Computed values

- ordered Mg0.5Hg0.5Se (space group Pmn2_1, No. 31): r2SCAN+rVV10 electron density-of-states effective mass 0.13 m₀, conduction-band effective DOS at 300 K 1.1e+18 cm^-3, CB1–CB2 separation 2.00 eV, hole mass 0.55 m₀, density-of-states mass md* for holes 1.3 m₀, valence-band effective DOS at 300 K 3.6e+19 cm^-3
- Sc2RuGe (space group P4/mmm): r²SCAN magnitude of CQ(Ru) 70.4 MHz, max. NQR freq. (Ru) 21.1 MHz, electric field gradient (EFG) Vzz at germanium nuclei 0.25 ×10²¹ V/m², asymmetry parameter η of the Ge EFG tensor 0.00, magnitude of CQ(Ge) 1.16 MHz, max. NQR freq. (Ge) 0.194 MHz
- Li5CrBr2Cl6 (space group Cmmm): r2SCAN+U shifted to the HSE06 gap n∞ 1.80, high-frequency relative permittivity 3.25, n at 589 nm 1.85, Δn (long-wavelength limit) 0.055, birefringence value (Δn) at λ = 589 nm 0.073, Abbe's number 25
- Y2NiRh3As4 (space group P-4m2, No. 115): r²SCAN average Bader charge of Y 1.78 e, average Bader charge of Ni -0.03 e, average Bader charge of Rh -0.66 e, average Bader charge of As -0.39 e
- BaAg6Zn6 (space group Immm): r²SCAN reflectance at 450 nm 67 %, reflectance at 550 nm 73 %, reflectance at 633 nm 76 %, reflectance at 650 nm 76 %
- ZrTiCuZn (space group Pma2, No. 28): r²SCAN number of electrons in occupied 4d states per Zr atom 3.4, normalized first moment of the occupied Zr 4d projected density of states about EF -1.78 eV, number of electrons in occupied 3d states per Ti atom 3.1, normalized first moment of the occupied Ti 3d projected density of states about EF -1.66 eV, number of electrons in occupied 3d states per Cu atom 9.6, normalized first moment of the occupied Cu 3d projected density of states about EF -3.52 eV
- Ni2Sb3 (space group R-3c, No. 167): r²SCAN modulus of rigidity (G) 40.3 GPa, Young's modulus (Y) 107 GPa, Poisson ratio (ν) 0.32, ρ 8.13 g/cm3, modulus of hydrostatic compression 99.3 GPa, A^U 0.17
- CsAgThSe3 (space group Cmcm, No. 63): r2SCAN+rVV10 minimum silver–selenium bond distance d_min 2.62 Å, minimum thorium–selenium bond distance d_min 2.93 Å, minimum cesium–selenium bond distance d_min 3.58 Å
- K2ZrTe3 (space group P2_1/c, No. 14): r2SCAN+rVV10 electron density-of-states effective mass 1.0 m₀, conduction-band effective DOS at 300 K 2.6e+19 cm^-3, CB1–CB2 separation 0.01 eV, hole mass 0.78 m₀, density-of-states mass md* for holes 4.5 m₀, valence-band effective DOS at 300 K 2.4e+20 cm^-3
- Sr3Ir (space group Cmcm): r2SCAN+rVV10 reflectance at 450 nm 43 %, reflectance at 550 nm 49 %, reflectance at 633 nm 50 %, reflectance at 650 nm 51 %
- TiMo3Ga2C2 (space group P3m1): r²SCAN K0 193 GPa
- PdAu3Ga3 (space group C2/m, No. 12): r²SCAN E_form -0.23 eV per atom
- V6O7F5 (space group P1, No. 1): r2SCAN+U valence-band effective DOS at 300 K 1.9e+20 cm^-3, energy separation to the next valence band of the same spin 0.17 eV, energy offset to the valence-band maximum of the other spin channel 2.13 eV
- Y2RhAuGa4 (space group Amm2, No. 38): r²SCAN number of electrons in occupied 4s states per Ga atom 1.1, normalized first moment of the occupied Ga 4s projected density of states about EF -6.74 eV, number of electrons in occupied 4p states per Ga atom 2.3, normalized first moment of the occupied Ga 4p projected density of states about EF -3.04 eV
- GdIn3S6 (space group P21/m): r²SCAN conduction-band effective mass 0.27 m₀
- TaNi2Te2Se (space group P2_1/m, No. 11): r2SCAN+rVV10 number of electrons in occupied 5p states per Te atom 4.2, normalized first moment of the occupied Te 5p projected density of states about EF -3.50 eV, number of electrons in occupied 4p states per Se atom 4.4, normalized first moment of the occupied Se 4p projected density of states about EF -4.04 eV
- Ag3TeSe (space group R32, No. 155): r²SCAN DOS at the Fermi level 0.18 per eV per atom
- HfTi2MnCo8 (space group R3m, No. 160): r²SCAN K0 178 GPa
- C14H13N3O3 (space group Cc, No. 9): r2SCAN+rVV10 electron effective mass along a direction 28° from the reciprocal axis c* 2.9 m₀, electron mass 7° off the [10−1] direction 10 m₀, electron mass parallel to the b-axis 20 m₀
- NdRhGe (space group Pnma): r²SCAN average Bader charge of Nd 1.44 e, average Bader charge of Rh -0.96 e, average Bader charge of Ge -0.48 e
- Y2Rh4Cu2B (space group I4/mmm, No. 139): r²SCAN DOS at the Fermi level 0.21 per eV per atom
- Y2FeCo (space group R3m, No. 160): r2SCAN+rVV10 yttrium 4d density of states at the Fermi energy per eV per yttrium atom 0.44, iron 3d density of states at the Fermi energy per eV per iron atom 0.33, cobalt 3d density of states at the Fermi energy per eV per cobalt atom 0.20
- Nb3Zn (space group Pm-3n): r²SCAN theoretical energy band gap 0.00 eV
- Na2CuMnF8 (space group Cmmm): r2SCAN+U total magnetic moment per atom 0.00 μB/atom
- Er2Mo2C3 (space group C2/m, No. 12): r²SCAN unscreened intraband plasma energy 2.67 eV, smallest eigenvalue of the unscreened plasma frequency tensor 2.06 eV, lowest volume plasmon energy Ep 17.66 eV, total solar absorptance of an opaque surface 51 %, light transmittance τv of a 10 nm layer 32 %, width of the hyperbolic frequency range 0.00 eV
- Zr2Co3 (space group Cmce, No. 64): r²SCAN total magnetic moment per atom 0.00 μB/atom
- C16H17NO2S (space group P-1, No. 2): r2SCAN+rVV10 E_form -0.14 eV per atom
- HfZr5C5 (space group C2/m, No. 12): r²SCAN C11 405 GPa, C12 93.0 GPa, C13 114 GPa, C22 432 GPa, C23 90.1 GPa, C33 401 GPa
- Na3Ag3CuF8 (space group C2/m): r2SCAN+U magnetic moment at the Cu site 0.80 μ_B
- TaB2 (space group I41/amd): r²SCAN magnitude of CQ(B) 0.238 MHz, max. NQR freq. (B) 0.128 MHz
- Sr3W5N12 (space group Ia-3d): r2SCAN shifted to the HSE06 gap n∞ 3.29, high-frequency relative permittivity 10.8, n at 589 nm 4.98, photon energy hν at the 1 per micron onset of direct absorption 1.90 eV, theoretical absorption onset relative to the band gap 0.21 eV, photon energy hν at the 10 per micron onset of direct absorption 2.04 eV
- TiAuB (space group Cmcm, No. 63): r²SCAN modulus of rigidity (G) 114 GPa, Young's modulus (Y) 288 GPa, Poisson ratio (ν) 0.26, ρ 11.2 g/cm3, modulus of hydrostatic compression 198 GPa, A^U 0.91